First-principles data

compound; system; method; remark; result
(101) surface of α-cristobalite SiO2 with a single-silanol density of 4.9 nm⁻²; etch step (*O)3SiBr + HF(g) + H2O(g) → (*O)2SiBrF + *OH + H2O(g) (HF breaking the Si-O back bond, with H2O as the proton's relay), cell area 1.63 nm²; rev-vdW-DF2//r²SCAN+rVV10; "r2SCAN+rVV10 missed its lab check on barriers; a better way to the gas may need less"; effective activation energy E_a,eff (largest rise from any state to any subsequent state, desorption included) 2.03 eV
Mo(110) bearing 0.9 terrace F per nm²; etch step *MoOF2 + *F → MoOF3(g) (the Mo is an adatom, and takes F from the terrace), 1.12 nm² supercell; RPBE//r²SCAN+rVV10; "not checked against measurements; a structure isn't fully relaxed; the open-shell product is less sure"; E_a,overall (largest rise from any state to a later one, incl. desorption) 2.64 eV
Si(100)-(2×1) with one OH and one H per dimer, all OH on the same side of the dimer row; reaction O-H* + Hf(NEtMe)4 → O-Hf(NEtMe)3* + HNEtMe (first ligand exchange), 1.18 nm² supercell; HSE06-D3(BJ)//r²SCAN+rVV10 with a ωB97M-V cluster correction; "r2SCAN+rVV10 missed its lab check on barriers; no saddle was found; the barrier from the intact adsorbed state is unknown"; E_a,overall incl. desorption (largest energy increase from any state to a later one) 0.70 eV